the orthorhombic PtO₂(010)/orthorhombic YBO₃(100) heterojunction was studied in r²SCAN+rVV10 with HSE06 band edges, where its valence-band offset (PtO₂ minus YBO₃) equals 1.18 eV and its conduction-band offset (PtO₂ minus YBO₃) equals -3.82 eV.
tetragonal GeO₂(110) on top of orthorhombic SiSe₂(010) was studied in r²SCAN+rVV10, where its interface separation energy equals 0.31 J/m^2, its closest atomic contact across the interface equals 3.23 Å and its interface dipole equals 0.26 eV.
Within r²SCAN with HSE06 band edges, AlN(101̄0) with an YIn₃ overlayer (remark: this method failed its lab check) is found to have a Φ_Bn of 2.18 eV and a Φ_Bp of 3.43 eV.
Within HSE06, the tetragonal ZnGeAs₂(100)/cubic GaP(100) heterojunction, coincidence cell 2 (remark: not checked against measurements) is found to have a valence-band offset (ZnGeAs₂ minus GaP) of 0.55 eV and a conduction-band offset (ZnGeAs₂ minus GaP) of -0.62 eV.
Si(110) with a BaSi overlayer, with segregated In was studied in r²SCAN with HSE06 band edges (remark: this method failed its lab check), where its Φ_Bn equals 0.59 eV and its Φ_Bp equals 0.53 eV.
trigonal Ni₂In₃(0001) on top of tetragonal BaSe₃(100) was studied in r²SCAN+rVV10 (remark: this method failed a lab check: work of separation), where its interface separation energy equals 1.81 J/m^2.
Within r²SCAN+rVV10 with HSE06 band edges, the orthorhombic AlTaO₄(010)/cubic K₂O(110) heterojunction is found to have a valence-band offset (AlTaO₄ minus K₂O) of -0.49 eV and a conduction-band offset (AlTaO₄ minus K₂O) of 1.28 eV.
bcc Li(100) on top of scheelite-type CaZnF₄(001) was studied in r²SCAN+rVV10, where its closest atomic contact across the interface equals 1.78 Å and its interface dipole equals -0.29 eV.
SnS on ZrNCl was studied in r²SCAN+rVV10 with HSE06 band edges (remark: unreliable, as it has next to no gap), where its conduction-band offset (SnS minus ZrNCl) equals 1.582 eV.
F-43m BeS(110) on Pm-3m SrTiO3(110) was studied in r²SCAN+rVV10, where its interface separation energy equals 1.11 J/m^2, its closest atomic contact across the interface equals 1.53 Å and its interface dipole equals 1.24 eV.
Pm-3n Nb3Sn(100) on R-3c Al2O3(11-23) was studied in r²SCAN+rVV10, where its closest atomic contact across the interface equals 2.09 Å and its interface dipole equals 0.61 eV.
Within r²SCAN with HSE06 band edges, a-SiO₂ covered by Pt₃Ga (remark: a learned potential made the glass; doubtful) is found to have a Φ_Bp of 4.372 eV.
NiAl(110) on GaN(10−10) (wurtzite structure) was studied in r²SCAN+rVV10 (remark: this method failed its lab check), where its work of interfacial separation per unit area equals 2.07 J/m^2, its work of adhesion (capped at twice the metal surface energy) equals 2.07 J/m^2 and its wetting angle equals 88 deg.
cubic LaSe(100) on top of tetragonal Ba₂HfS₄(001) was studied in r²SCAN+rVV10 (remark: this method failed a lab check: work of separation), where its interface separation energy equals 0.72 J/m^2.
L21 Co₂FeAl(111) on top of trigonal ZrSe₂(0001) was studied in r²SCAN+rVV10 (remark: this method failed a lab check: work of separation), where its interface separation energy equals 2.24 J/m^2.
amorphous Hf0.6Si0.4O1.22N0.52 on monolayer WSe2 was studied in r²SCAN with hybrid band edges (remark: a learned potential made the glass; this method failed its lab check), where its conduction-band offset (Hf₀.₆Si₀.₄O₁.₂₂N₀.₅₂ minus WSe₂) equals 1.407 eV and its valence-band offset (WSe₂ minus Hf₀.₆Si₀.₄O₁.₂₂N₀.₅₂) equals 1.985 eV.
cubic LuMg(100) on top of monoclinic Ca₃V₂O₈(201) was studied in r²SCAN+rVV10, where its closest atomic contact across the interface equals 2.02 Å and its interface dipole equals 0.09 eV.
Within r²SCAN+rVV10 with HSE06 band edges, 1L-PbI₂/1L-SiH (remark: this method failed a lab check: barrier for holes) is found to have a valence-band offset (SiH minus PbI₂) of 1.227 eV.
Within r²SCAN+rVV10 with HSE06 band edges, tetragonal zirconia-type ZrO₂(101) covered by Os(0001) is found to have a Φ_Bn of 2.13 eV.
the tetragonal MgSiAs₂(001)/tetragonal ZnSnAs₂(100) heterojunction was studied in r²SCAN+rVV10 (remark: not checked against measurements), where its valence-band offset (MgSiAs₂ minus ZnSnAs₂) equals -0.43 eV and its conduction-band offset (MgSiAs₂ minus ZnSnAs₂) equals 0.74 eV.
I4/mmm Gd2BiO2(001) on I-42m Cu2HgSiTe4(001) was studied in r²SCAN+rVV10 (remark: this method failed a lab check: work of separation), where its interface separation energy equals 2.36 J/m^2.
Within r²SCAN with HSE06 band edges, SiGe(110) with an ErZn₁₂ overlayer (remark: this method failed its lab check; 4f levels left out) is found to have a Φ_Bn of 0.63 eV and a Φ_Bp of 0.41 eV.
hexagonal Hf(101̄1) on top of hexagonal SrP(101̄0) was studied in r²SCAN+rVV10, where its closest atomic contact across the interface equals 2.53 Å and its interface dipole equals 1.80 eV.
the rhombohedral Fe₂O₃(011̄2)/hexagonal MoS₂(0001) heterojunction was studied in r²SCAN+rVV10 with HSE06 band edges, where its valence-band offset (Fe₂O₃ minus MoS₂) equals -0.99 eV and its conduction-band offset (Fe₂O₃ minus MoS₂) equals 1.01 eV.
InAs(100) with a Tl overlayer was studied in r²SCAN, where its γ_int equals 0.56 J/m^2.
Within r²SCAN, silicon substituting for gallium at the Pd(001)/GaN(0001) interface (areal density 1.42 × 10¹⁴ cm⁻²) (remark: a lone dopant may differ; an idealized interface; this method failed its lab check on Si and Ge) is found to have a substitutional impurity energy on the gallium site in the bulk region of GaN, referenced to the principal interface site of 1.32 eV, an E(Ga site, 5th atomic layer of GaN) − E(main interface site) of 0.51 eV, an energy relative to the main interface site (Ga site, third atomic layer of GaN) of 0.00 eV and a relative energy when substituting for Ga in the first GaN atomic layer (main interface site = 0) of 0.34 eV.
Fd-3m Gd2Ti2O7(110) on P-3m1 Ba3MgNb2O9(11-20) was studied in r²SCAN+rVV10, where its interface separation energy equals 1.42 J/m^2, its closest atomic contact across the interface equals 2.02 Å and its interface dipole equals -0.17 eV.
Within r²SCAN with HSE06 band edges, Si(100) with an ErS overlayer (remark: this method failed its lab check; 4f levels left out) is found to have a Φ_Bn of 0.72 eV and a Φ_Bp of 0.39 eV.
Within r²SCAN with HSE06 band edges, InGaAs₂(110) with a VNi₂Ga overlayer (remark: this method failed its lab check) is found to have a Φ_Bn of -0.25 eV and a Φ_Bp of 0.76 eV.
Im-3m Na(100) on I-42m V3S(110) was studied in r²SCAN+rVV10, where its interface separation energy equals 0.96 J/m^2, its closest atomic contact across the interface equals 2.70 Å and its contact potential difference V_CPD equals -0.89 eV.
Within r²SCAN, InP(110) with an YB₂ overlayer is found to have a γ_int of 0.18 J/m^2.
Within r²SCAN+rVV10, anatase-type TiO₂(101) covered by Pb(111) (remark: this method failed a lab check: a work of adhesion's change between two substrates) is found to have a work of interfacial separation per unit area of 0.44 J/m^2, a work of adhesion (capped at twice the metal surface energy) of 0.44 J/m^2 and a wetting angle of 93 deg.